Simulation summary

Tl$_2$UPuSe$_4$ (P2/m); r2SCAN+rVV10; CBM effective mass: 4.90 mₑ
GdNbO$_4$ (gadolinium niobate) (I4$_1$/a); r²SCAN; CBM effective mass: 3.80 mₑ
Ba$_{10}$LaBi$_9$O$_{30}$ (P$\bar{1}$); r²SCAN; CBM effective mass: 0.67 mₑ
Li$_4$Ba$_3$Si$_2$N$_6$ (C2/m); r²SCAN; CBM effective mass: 0.80 mₑ
Ba$_3$Ta$_2$O$_8$ (R$\bar{3}$m); r²SCAN; CBM effective mass: 0.45 mₑ
Ga$_2$AlSb$_3$ (I$\bar{4}$m2); r2SCAN+rVV10; CBM effective mass: 0.11 mₑ
Na2Sc2ThTe6 (C2/m); r2SCAN+rVV10; CBM effective mass: 0.68 mₑ
La$_3$AsSe$_6$ (Cmc2$_1$); r2SCAN+rVV10; CBM effective mass: 1.40 mₑ
NaCeO2 (I41/amd); r2SCAN+U; CBM effective mass: 0.47 mₑ
Rb₂ThBr₂Cl₄ (I4/mmm, tetragonal); r2SCAN+rVV10; CBM effective mass: 20.00 mₑ
KAgPdF$_6$ (P312); r²SCAN; CBM effective mass: 11.00 mₑ
Mg$_2$TaNi$_3$Sb$_3$ (Cc); r²SCAN; CBM effective mass: 0.91 mₑ
C26H37ClO6SSi (P1); r2SCAN+rVV10; CBM effective mass: 34.00 mₑ
AlPTe$_4$ (P$\bar{4}$2c); r2SCAN+rVV10; CBM effective mass: 0.50 mₑ
C$_4$H$_8$N$_6$O$_2$ (P2$_1$/c); r2SCAN+rVV10; CBM effective mass: 7.80 mₑ
SrFePoO$_6$ (C2); r2SCAN+U; CBM effective mass: 2.80 mₑ
RbNpCl$_5$ (C2/c); r2SCAN+rVV10; CBM effective mass: 34.00 mₑ
Zn3AsIBr2 (Pm); r2SCAN+rVV10; CBM effective mass: 0.25 mₑ
PbI$_2$ (lead(II) iodide) (P6$_3$mc); r2SCAN+rVV10; CBM effective mass: 0.38 mₑ
Cs$_2$RbIF$_6$ (P$\bar{1}$); r²SCAN; CBM effective mass: 2.90 mₑ
Ba2HOBr (Cmme); r2SCAN+rVV10; CBM effective mass: 0.78 mₑ
Na$_3$CeSm$_2$S$_6$ (C2/m); r²SCAN; CBM effective mass: 0.73 mₑ
C$_{10}$H$_7$BrN$_2$O$_2$ (P$\bar{1}$); r2SCAN+rVV10; CBM effective mass: 5.00 mₑ
C₁₀H₉CdNO₈ (P1̄, no. 2); r2SCAN+rVV10; CBM effective mass: 18.00 mₑ